Simulation summary

- cubic tantalum titanium carbide (TaTi3C4) (Pm-3m), point defect C_i (q = 0), 32 atoms per supercell: HSE06 hybrid DFT DOS within ~0.4 eV of E_F 0.197 states/eV per atom
- monoclinic scandium titanium nitride (ScTi5N6) (C2/m), point defect C_N (site 2 of 2), site fraction 1/24: r2SCAN meta-GGA DOS within ~0.4 eV of E_F 0.371 states/eV per atom
- orthorhombic Ca3SiO (Imma), point defect In_Ca (11-fold site), site fraction 1/18: PBEsol+D3(BJ) (remark: doubtful) net magnetic moment of the simulation cell (spin only) 0.357 μB, maximum atom-resolved spin moment 0.051 μB
- triclinic In4N2PAs (P1), point defect S_N (site 1 of 2), site fraction 1/8: HSE06 hybrid DFT substitutional energy -2.63 eV